Computed values

Crystal & Space group & Theory & Onset of direct absorption at 1 per μm [eV] & Theoretical onset above band gap [eV] & Onset of direct absorption at 10 per μm [eV] & Direct absorption at 589 nm [per μm] & Efficiency of an ideal solar cell 0.5 μm thick by direct absorption [%] \\
\hline
Na2Y2O(BO3)2 & P21/c & r2SCAN shifted to the HSE06 gap & 6.45 & 0.27 & 7.28 & 0.00 & 0.0 \\
Cs$_{2}$MgH$_{4}$ & I4/mmm & r2SCAN shifted to the HSE06 gap & 4.26 & 0.27 & 4.83 & 0.00 & 0.0 \\
MnSiO$_{3}$ & Pbcn & r2SCAN+U shifted to the HSE06 gap & 5.28 & 1.09 & 7.06 & 0.00 & 0.0 \\
Rb$_{2}$YbI$_{4}$ & I4/mmm & r2SCAN+rVV10 shifted to the HSE06 gap & 3.15 & 0.03 & 4.00 & 0.00 & 3.0 \\